First-principles data

## ZnIrRh4 [Pmmm]
r2SCAN meta-GGA results
resistivity times mean free path along worst axis: 7.90 ×10⁻¹⁶ Ω m²

## SnInRh4Ba2 [P-3m1]
r2SCAN meta-GGA results
resistivity times mean free path along worst axis: 787 ×10⁻¹⁶ Ω m²

## GeNbS2 [P6_3/mmc]
r2SCAN meta-GGA results
resistivity times mean free path along worst axis: 60.8 ×10⁻¹⁶ Ω m²

## In2Sr6P [P2_1/c]
r2SCAN meta-GGA results
resistivity times mean free path along worst axis: 167 ×10⁻¹⁶ Ω m²
spin polarisation of current: 31 %